r2SCAN+rVV10 gives the band of the antisymmetric Mo-Cl stretch of Cl bonded to Mo (the higher in wavenumber of 2 such; one mode per cell) at the reacting site before the step O-MoCl4* + AlEt3 → O-MoEtCl3* + AlEt2Cl (earlier: MoCl5 binds at O-H and loses Cl as HCl) on α-cristobalite SiO2(101) with 4.9 single silanols per nm² (1.6 nm² cell) (remark: such values missed their lab check in r2SCAN+rVV10) a harmonic wavenumber of 434 cm-1.